Computed values

Compound	System	Method	Remark	Result
NH2 adsorbed on bare Ag(111)	coverage 0.87 per nm², intact	r2SCAN+rVV10	-	deformation energy of the surface 0.09 eV; deformation energy of the adsorbate 0.02 eV; interaction energy of the deformed adsorbate and surface -2.01 eV; nonlocal dispersion term of the adsorption energy -0.16 eV; zero-point energy change on adsorption 0.16 eV; highest harmonic wavenumber of the adsorbate 3553 cm-1
XeF<sub>2</sub>/hexagonal La<sub>2</sub>O<sub>3</sub>(0001) (clean)	coverage 0.83 per nm², intact	r2SCAN+rVV10	at best metastable, as a reacted form is lower in r2SCAN+rVV10	deformation energy of the surface 0.03 eV; deformation energy of the adsorbate 0.02 eV; interaction energy of the deformed adsorbate and surface -0.62 eV; nonlocal dispersion term of the adsorption energy -0.21 eV; zero-point energy change on adsorption 0.01 eV; highest harmonic wavenumber of the adsorbate 532 cm-1
SiH<sub>3</sub>(NiPr<sub>2</sub>) adsorbed on a free-standing hexagonal BN monolayer	coverage 0.74 per nm², intact	r2SCAN+rVV10	-	deformation energy of the surface 0.00 eV; deformation energy of the adsorbate 0.01 eV; interaction energy of the deformed adsorbate and surface -0.53 eV; nonlocal dispersion term of the adsorption energy -0.36 eV
H<sub>2</sub> adsorbed on a bare GaAs(110) slab	coverage 0.74 per nm², intact	r2SCAN+rVV10	-	deformation energy of the surface 0.00 eV; deformation energy of the adsorbate 0.00 eV; interaction energy of the deformed adsorbate and surface -0.08 eV; nonlocal dispersion term of the adsorption energy -0.04 eV; zero-point energy change on adsorption 0.05 eV; highest harmonic wavenumber of the adsorbate 4326 cm-1
GaMe3 adsorbed on a free monolayer of MoSe2	coverage 0.66 per nm², intact	r2SCAN+rVV10	-	deformation energy of the surface 0.00 eV; deformation energy of the adsorbate 0.04 eV; interaction energy of the deformed adsorbate and surface -0.54 eV; nonlocal dispersion term of the adsorption energy -0.34 eV
HNMe2 adsorbed on Si(100)-(2×1), with one Br on each dimer atom	coverage 0.85 per nm², intact	r2SCAN+rVV10	-	deformation energy of the surface 0.00 eV; deformation energy of the adsorbate 0.00 eV; interaction energy of the deformed adsorbate and surface -0.32 eV; nonlocal dispersion term of the adsorption energy -0.17 eV
MgCp2 adsorbed on fluorinated rutile TiO2(110), with 5.2 terminal F and 5.2 bridging F per nm²	coverage 0.87 per nm², intact	r2SCAN+rVV10	partly dissociated, with a bond stretched by over 18%; the gap nearly closes, so it's sensitive to the cell and method; the surface is metastable, as it has a lower form	deformation energy of the surface 1.17 eV; deformation energy of the adsorbate 2.11 eV; interaction energy of the deformed adsorbate and surface -5.03 eV; nonlocal dispersion term of the adsorption energy -0.46 eV
HCOOH adsorbed on bare Al(111)	coverage 0.91 per nm², intact	r2SCAN+rVV10	-	deformation energy of the surface 0.23 eV; deformation energy of the adsorbate 3.48 eV; interaction energy of the deformed adsorbate and surface -4.71 eV; nonlocal dispersion term of the adsorption energy -0.20 eV; zero-point energy change on adsorption 0.01 eV; highest harmonic wavenumber of the adsorbate 3652 cm-1
N2O adsorbed on aminated monoclinic HfO2(001), with 3.8 bridging NH2 and 3.8 bridging OH per nm²	coverage 0.95 per nm², intact	r2SCAN+rVV10	the surface is metastable, as it has a lower form	deformation energy of the surface 0.03 eV; deformation energy of the adsorbate 0.00 eV; interaction energy of the deformed adsorbate and surface -0.42 eV; nonlocal dispersion term of the adsorption energy -0.19 eV; zero-point energy change on adsorption 0.02 eV; highest harmonic wavenumber of the adsorbate 2351 cm-1
HCOOH adsorbed on bare Ni(111)	coverage 1.20 per nm², intact	r2SCAN+rVV10	-	deformation energy of the surface 0.09 eV; deformation energy of the adsorbate 0.10 eV; interaction energy of the deformed adsorbate and surface -1.02 eV; nonlocal dispersion term of the adsorption energy -0.23 eV; zero-point energy change on adsorption 0.00 eV; highest harmonic wavenumber of the adsorbate 3083 cm-1
MoCl<sub>5</sub> on clean Si<sub>0.5</sub>Ge<sub>0.5</sub>(100)-p(2×2) with buckled dimers	coverage 0.82 per nm², intact	r2SCAN+rVV10	the gap nearly closes, so it's sensitive to the cell and method; one random arrangement of the alloy; at best metastable, as a reacted form is lower in r2SCAN+rVV10	deformation energy of the surface 1.03 eV; deformation energy of the adsorbate 2.87 eV; interaction energy of the deformed adsorbate and surface -6.89 eV; nonlocal dispersion term of the adsorption energy -0.47 eV; zero-point energy change on adsorption 0.01 eV; highest harmonic wavenumber of the adsorbate 406 cm-1
InMe3 adsorbed on GaN(10-10), with one OH on each top Ga and one H on each top N	coverage 1.01 per nm², intact	r2SCAN+rVV10	at best metastable, as a reacted form is lower in r2SCAN+rVV10	deformation energy of the surface 0.19 eV; deformation energy of the adsorbate 0.11 eV; interaction energy of the deformed adsorbate and surface -1.38 eV; nonlocal dispersion term of the adsorption energy -0.38 eV
atomic N adsorbed on hydroxylated α-Al2O3(1-102), with 4.1 terminal OH and 4.1 bridging OH per nm²	coverage 0.82 per nm²	r2SCAN+rVV10	at best metastable, as a reacted form is lower in r2SCAN+rVV10; a bond of the surface opens	deformation energy of the surface 1.77 eV; interaction energy of the deformed adsorbate and surface -2.91 eV; nonlocal dispersion term of the adsorption energy -0.11 eV; zero-point energy change on adsorption 0.10 eV; highest harmonic wavenumber of the adsorbate 1024 cm-1
adsorbed H<sub>2</sub>O<sub>2</sub> on θ-phase TaN(0001) with every next-layer N site taken by NH	coverage 1.12 per nm², intact	r2SCAN+rVV10	an idealized termination	deformation energy of the surface 0.07 eV; deformation energy of the adsorbate 0.01 eV; interaction energy of the deformed adsorbate and surface -0.55 eV; nonlocal dispersion term of the adsorption energy -0.15 eV; zero-point energy change on adsorption 0.05 eV; highest harmonic wavenumber of the adsorbate 3748 cm-1
ZnEt2 adsorbed on TiN(111), with a full layer of F in the places of the next N	coverage 1.08 per nm², intact	r2SCAN+rVV10	an idealized termination	deformation energy of the surface 0.01 eV; deformation energy of the adsorbate 0.01 eV; interaction energy of the deformed adsorbate and surface -0.48 eV; nonlocal dispersion term of the adsorption energy -0.37 eV
CO/r-GeO<sub>2</sub>(110) (clean)	coverage 0.93 per nm², intact	r2SCAN+rVV10	-	deformation energy of the surface 0.15 eV; deformation energy of the adsorbate 0.00 eV; interaction energy of the deformed adsorbate and surface -0.78 eV; nonlocal dispersion term of the adsorption energy -0.16 eV; zero-point energy change on adsorption 0.06 eV; highest harmonic wavenumber of the adsorbate 2260 cm-1